Simulation summary

Q: What does r2SCAN ΔSCF on r2SCAN+rVV10 geometries give for a surface O atom (bonded to H and Si, and to B of the adsorbate; donating an H bond to O; level with the adsorbate-free surface's top heavy atom) beside intact adsorbed BCl3 on α-quartz SiO$_2$(0001) with a geminal silanol density of 9.7 nm⁻² (at a coverage of 0.70/nm²) (remark: its lab check passed, but had no case like this)?
A: The core-level O 1s binding energy (from the vacuum level of the adsorbate-free surface, calibrated to one measured line) is 539.76 eV, the core-level O 1s binding-energy shift (relative to the substrate's own line) is 1.76 eV, the initial-state part of the O 1s shift (relative to the substrate's own line) is 1.71 eV and the final-state (screening) part of the O 1s shift (relative to the substrate's own line) is 0.05 eV.

Q: What does RPBE//rev-vdW-DF2 give for the surface reaction SiH$_3$SiH$_2$SiH$_2$_ads → SiH$_3$SiH$_2$_ads + SiH$_2$_ads at the Ni/Si-terminated (111) surface of NiSi (remark: the surface itself rearranges)?
A: The activation barrier from the adsorbed reactant is 0.59 eV.

Q: What does vdW-DF2 give for CoCp2 adsorbed on bare cubic TaN(100), distorted (molecularly adsorbed at 0.65 per nm²) (remark: partly dissociated, with a bond stretched by over 18%; the thin slab distorts; the surface is metastable, as it has a lower form)?
A: The shortest bond from adsorbate Co to surface Ta is 2.46 Å.

Task: estimate the r²SCAN result for a Ga atom (bonded to 4 O; 3.62 Å from the defect) at interstitial H (charge +1; as a hydroxyl; nearest metals In at 2.3 Å, In at 2.6 Å, Zn at 2.6 Å, In at 2.6 Å and In at 2.8 Å) in amorphous In-Ga-Zn-O (In:Ga:Zn = 4:1:1) (remark: not checked against measurements; a learned potential made the glass; without the cell's charged background, about 0.2 eV higher per unit of positive charge; with the core hole its sign may differ).
Answer: initial-state Ga 1s binding-energy shift (relative to its element's mean in the defect-free film) -0.09 eV and initial-state Ga 1s binding-energy shift (relative to the same atom without the defect) 0.03 eV

Q: What does HSE06-D3(BJ)//r2SCAN+rVV10 give for the reaction O-AlMe2* + H2O2 → O-AlMe(OMe)* + H2O (oxidant's insertion; following O-H* + AlMe3 → O-AlMe2* + CH4; the grafted Al is bonded to one O and one OH of the surface) on hydroxylated (0001) surface of α-Al$_2$O$_3$ with a bridging OH density of 15.3 nm⁻² (slab model with a 1.37 nm² lateral cell) (remark: not checked against measurements)?
A: The activation barrier (from the adsorbed state) is 0.68 eV, the transition-state energy (relative to the separated reactants) is 0.00 eV, the reverse barrier (from the adsorbed products) is 4.71 eV and the overall barrier (largest rise from any state to a later one, desorption included) is 0.70 eV.

Task: estimate the PBEsol ΔSCF on r2SCAN+rVV10 geometries result for a C atom (in C8H23N4Zr; bonded to 3 H and N; one of 7 alike) of reacted Zr(NMe2)4 (split into C8H23N4Zr (on W) and H (on W)) on W(110) (clean surface) (at a coverage of 0.88/nm²) (remark: its lab check passed, but had no case like this; other products may be lower).
Answer: core-level C 1s binding energy (from the Fermi level, calibrated to one measured line) 285.39 eV

Q: What does rev-vdW-DF2 on r2SCAN+rVV10 geometries give for the reaction Si-C + HF → Si-F + H-C of one molecule with one Si-C bond in amorphous silicon oxycarbide with 9% C and no H (modelled as Si42C10O64) (at one 1.97 Å bond picked for a low transition state, with the attacked Si bonded to 2 O and 2 C, and the leaving C to 4 Si at angles of 84°, 104° and 129° to the bond) (remark: barely checked against measurements; the glass is a bond-switching model; probably about 0.2 eV too low, to judge by coupled cluster on molecules)?
A: The transition-state energy (relative to the free gas and the empty glass) is 0.82 eV and the activation barrier (from the molecule's lowest state beside the bond) is 1.31 eV.

Q: What does r2SCAN-D4/SMD//B3LYP-D4 give for germanium Ge-Ge bond oxidation (aqueous, oxidizer H$_2$O$_2$, cluster model Ge(OH)$_3$-GeH$_3$) (3 additional explicit water molecules, 1 M etchant, stepwise oxidation) (remark: this method missed its lab check; in ωB97M-V/SMD it lies below a neighboring minimum, so is no barrier from that side)?
A: The Gibbs energy of the first transition state relative to the separated reactants (Ge-O forms and 2 H transfers, 25 °C) is 57.2 kJ/mol.